1. Cs2TcCl5F (No. 107): r2SCAN+rVV10 average Bader volume of Cs 35.9 Å³, average Bader volume of Tc 11.9 Å³, average Bader volume of Cl 29.8 Å³, average Bader volume of F 18.3 Å³
2. Zr4AlC2 (No. 63): DFT-r2SCAN average Bader volume of Zr 15.2 Å³, average Bader volume of Al 25.4 Å³, average Bader volume of C 15.6 Å³
3. Rb2PbSb2 (No. 12): r2SCAN+rVV10 average Bader volume of Rb 30.5 Å³, average Bader volume of Pb 37.5 Å³, average Bader volume of Sb 47.1 Å³
4. Y4SbAs2Se (No. 10): r2SCAN+rVV10 average Bader volume of Y 15.9 Å³, average Bader volume of Sb 39.3 Å³, average Bader volume of As 33.8 Å³, average Bader volume of Se 33.4 Å³
5. FrCoTaO2F4 (C2): r2SCAN+U average Bader volume of Fr 41.6 Å³, average Bader volume of Co 9.2 Å³, average Bader volume of Ta 9.1 Å³, average Bader volume of O 15.7 Å³, average Bader volume of F 14.5 Å³
6. rubidium hexafluoronickelate(IV) (No. 225): r2SCAN+U average Bader volume of Rb 24.5 Å³, average Bader volume of Ni 6.0 Å³, average Bader volume of F 14.9 Å³
7. CsRb2MgF5 (Immm): DFT-r2SCAN average Bader volume of Cs 33.7 Å³, average Bader volume of Rb 25.3 Å³, average Bader volume of Mg 4.6 Å³, average Bader volume of F 15.5 Å³
8. YPd2P2 (No. 129): DFT-r2SCAN average Bader volume of Y 15.4 Å³, average Bader volume of Pd 17.5 Å³, average Bader volume of P 17.2 Å³
9. CsGaSe3 (No. 14): r2SCAN+rVV10 average Bader volume of Cs 39.3 Å³, average Bader volume of Ga 13.6 Å³, average Bader volume of Se 35.2 Å³
10. CuTa2Te4 (No. 6): DFT-r2SCAN average Bader volume of Cu 16.5 Å³, average Bader volume of Ta 16.1 Å³, average Bader volume of Te 31.0 Å³
11. Nb2Fe3Ni (No. 194): DFT-r2SCAN average Bader volume of Nb 14.6 Å³, average Bader volume of Fe 12.5 Å³, average Bader volume of Ni 12.9 Å³
12. Ti3Pd2In2 (R-3m): DFT-r2SCAN average Bader volume of Ti 12.9 Å³, average Bader volume of Pd 21.5 Å³, average Bader volume of In 20.4 Å³
13. Hf5Ru4Pd (No. 123): DFT-r2SCAN average Bader volume of Hf 13.1 Å³, average Bader volume of Ru 21.0 Å³, average Bader volume of Pd 21.6 Å³
14. LaNiRhSnP (No. 129): DFT-r2SCAN average Bader volume of La 20.5 Å³, average Bader volume of Ni 12.7 Å³, average Bader volume of Rh 20.9 Å³, average Bader volume of Sn 19.9 Å³, average Bader volume of P 18.0 Å³
15. YCu2Al2 (No. 139): DFT-r2SCAN average Bader volume of Y 15.9 Å³, average Bader volume of Cu 23.6 Å³, average Bader volume of Al 11.1 Å³
16. Ba2AgTeO6 (No. 87): DFT-r2SCAN average Bader volume of Ag 14.6 Å³, average Bader volume of Ba 22.5 Å³, average Bader volume of Te 8.5 Å³, average Bader volume of O 13.2 Å³
17. Hf4CoAu (No. 123): DFT-r2SCAN average Bader volume of Hf 17.8 Å³, average Bader volume of Co 18.6 Å³, average Bader volume of Au 24.3 Å³
18. Ag4GeP10 (No. 160): DFT-r2SCAN average Bader volume of Ag 20.3 Å³, average Bader volume of Ge 19.5 Å³, average Bader volume of P 19.5 Å³
19. NiRhZnGa (No. 216): DFT-r2SCAN average Bader volume of Ni 12.0 Å³, average Bader volume of Rh 16.5 Å³, average Bader volume of Zn 10.6 Å³, average Bader volume of Ga 11.5 Å³
20. K2SrGeO4 (No. 82): DFT-r2SCAN average Bader volume of K 21.0 Å³, average Bader volume of Sr 19.4 Å³, average Bader volume of Ge 8.6 Å³, average Bader volume of O 19.5 Å³
21. Sr2AlSbSe5 (Cmc21): r2SCAN+rVV10 average Bader volume of Sr 19.3 Å³, average Bader volume of Al 6.3 Å³, average Bader volume of Sb 22.6 Å³, average Bader volume of Se 34.8 Å³
22. CdAl4O7 (No. 15): DFT-r2SCAN average Bader volume of Cd 15.5 Å³, average Bader volume of Al 3.5 Å³, average Bader volume of O 16.6 Å³
23. FrScPo2 (No. 194): r2SCAN+rVV10 average Bader volume of Fr 43.5 Å³, average Bader volume of Sc 12.9 Å³, average Bader volume of Po 49.4 Å³
24. VWRu2 (No. 123): DFT-r2SCAN average Bader volume of V 8.6 Å³, average Bader volume of W 15.1 Å³, average Bader volume of Ru 16.3 Å³